crystal & space group & functional & density of states within about 0.2 eV of the Fermi level [states/eV per atom] & shear modulus (Hill average) [GPa] & Young's modulus (Hill average) [GPa] & Poisson's ratio (Hill average) & longitudinal speed of sound in a polycrystal [km/s] & transverse speed of sound in a polycrystal [km/s] \\
\hline
orthorhombic Ti3InB4 (titanium indium boride) & Pmmm, orthorhombic & PBEsol & 0.413 & 145.5 & 344.2 & 0.183 & 8.036 & 5.005 \\